First-principles data

Crystal; Space group; Case; Functional; Remark; Resistivity times mean free path, ρλ (mean over directions) [10⁻¹⁶ Ω m²]; Resistivity times mean free path, ρλ (in the basal plane) [10⁻¹⁶ Ω m²]; Resistivity times mean free path, ρλ (along c) [10⁻¹⁶ Ω m²]
CoCu; P4/mmm, no. 123; superlattice with a 3 + 3 repeat; GGA-PBE; -; 7.216; 6.785; 8.264
CoIr; R-3m, no. 166; superlattice with a 1 + 1 repeat; GGA-PBE; not the ground state; 4.311; 4.209; 4.531